Computed values

- MoFe2Si5 [P-4n2]: r²SCAN energy of formation -0.18 eV/atom
- CdAs2 [C2221], (130) surface plane: r²SCAN surface energy 0.39 J/m2
- LaSiAsO6 [P-6c2]: r²SCAN density 5.35 g/cm³, energy above competing phases 88 meV/atom, cohesive energy 5.83 eV/atom
- HfWRe2N6 [Amm2], temperature: 300: Boltzmann equation in PET-MAD, on a structure that the potential relaxed and DFT didn't share of the lattice thermal conductivity that is tunnelling between modes at 300 K by the Boltzmann equation in a learned potential 0.49 %, share of the heat-carrying phonons' scattering that is by four-phonon collisions at 300 K by the Boltzmann equation in a learned potential 2.4 %, free path beyond which half of the heat is carried at 300 K by the Boltzmann equation in a learned potential 88.0 nm, lattice thermal conductivity along a at 300 K by the Boltzmann equation in a learned potential 21.29 W/(m K), lattice thermal conductivity along b at 300 K by the Boltzmann equation in a learned potential 39.62 W/(m K), lattice thermal conductivity along c at 300 K by the Boltzmann equation in a learned potential 39.30 W/(m K)
- PdPt2P6 [P21/c]: r2SCAN+rVV10 shear modulus 123 GPa, Young's modulus 302 GPa
- CdNiO3 [R-3], temperature: 300: Boltzmann equation in PET-MAD, on a structure that the potential relaxed and DFT didn't mean lattice thermal conductivity at 300 K by the Boltzmann equation in a learned potential 7.70 W/(m K), lattice thermal conductivity in its best direction at 300 K by the Boltzmann equation in a learned potential 8.23 W/(m K), lattice thermal conductivity in its worst direction at 300 K by the Boltzmann equation in a learned potential 6.63 W/(m K), ratio of the best direction's lattice thermal conductivity to the worst's at 300 K by the Boltzmann equation in a learned potential 1.24, mean lattice thermal conductivity with one isotope of each element at 300 K by the Boltzmann equation in a learned potential 7.85 W/(m K), mean width of the phonons, as a share of their frequency, at 300 K by the Boltzmann equation in a learned potential 1.59 %
- Ca2NiO4 [Pbam], temperature: 600, bands: hse06, doping: 21: Boltzmann transport with scattering in proportion to the density of states (r2SCAN's bands fitted to HSE06's, with spin-orbit coupling) Seebeck coefficient with 10²¹ electrons per cm³ at 600 K, with scattering in proportion to the density of states -138 μV/K, Seebeck coefficient with 10²¹ holes per cm³ at 600 K, with scattering in proportion to the density of states 59 μV/K
- CuMo2O7 [P2/c]: r2SCAN+U bulk modulus 35 GPa
- LuCuZn2Te4 [R3m]: r2SCAN+rVV10 volume 27.5 Å³/atom
- HfZrO3S [P21/c]: HSE calculated least direct gap 2.86 eV
- ordered In0.4Al0.6As [Imm2]: r2SCANh electronic permittivity 9.00, lowest optical vibration at Γ 54 cm⁻¹, highest vibration at Γ, with the longitudinal shift 381 cm⁻¹
- Cu4Mg2HfTiO8 [C2], gap: HSE06, wavelength: 589, thickness: 500: r2SCAN with independent particles and HSE06's gap spread of the onset of absorption between polarisations 0.00 eV, absorption coefficient at 589 nm 0.00 per μm, limiting solar efficiency of a film 500 nm thick 5.2 %, electronic permittivity by independent particles 5.10, Abbe number 8.4
- Ni3Sn-type Ti3In: r²SCAN volume 18.0 Å³/atom
- 1T-ZrS2 [P-3m1]: HSE06, on the structure from r2SCAN+rVV10, of the electrons alone, at long wavelengths birefringence in HSE06 0.752, refractive index in HSE06 2.710; vs measured: refractive index = 1.74 (at 589 nm, least principal value)
- YAc3Be4O10 [P1]: r²SCAN electronic permittivity 3.98, lowest optical vibration at Γ 69 cm⁻¹, highest vibration at Γ, with the longitudinal shift 918 cm⁻¹, mean frequency of the polar vibrations 149 cm⁻¹
- TlAgS [Pbca], (010) surface plane: r²SCAN surface energy 0.28 J/m2
- HfV2O6 [C2/m]: r2SCAN+U (remark: without scattering by spins) lattice thermal conductivity along a at 300 K by the Boltzmann equation in r2SCAN+U 5.32 W/(m K), lattice thermal conductivity along b at 300 K by the Boltzmann equation in r2SCAN+U 8.85 W/(m K), lattice thermal conductivity along c at 300 K by the Boltzmann equation in r2SCAN+U 7.16 W/(m K), lattice thermal conductivity in its best direction at 300 K by the Boltzmann equation in r2SCAN+U 8.85 W/(m K), mean lattice thermal conductivity with one isotope of each element at 300 K by the Boltzmann equation in r2SCAN+U 7.03 W/(m K)
- La4InS3 [Pm-3m], compare: mixture: RPBE volume in RPBE 28.89 Å³ per atom, formation energy in RPBE -1.582 eV per atom
- Cs3RbPb2Ge2 [I-42d]: r2SCAN+rVV10 density 5.27 g/cm³, energy above competing phases 17 meV/atom, cohesive energy 2.53 eV/atom
- Be3As2Se2 [I41/amd]: r²SCAN volume 18.0 Å³/atom
- CdZn3(CN2)4 [I-42m]: an optimally tuned hybrid with spin-orbit coupling calculated band gap 5.07 eV
- ordered Zr0.5Ti0.5B2 [P6/mmm], spin-orbit: if heavy: phonons alone in r2SCAN, at 300 K phonon-limited resistivity at 300 K in r2SCAN, with any correction for spin-orbit coupling 5.89 μΩ cm, mean free path of electrons at 300 K in r2SCAN, with any correction for spin-orbit coupling 42.1 nm
- CdZnSi2As4 [I-4]: HSE calculated least direct gap 1.77 eV, calculated band gap with spin-orbit coupling 1.69 eV
- Lu7BiMo4O24 [P1]: r2SCAN+U net moment 0.00 μB/atom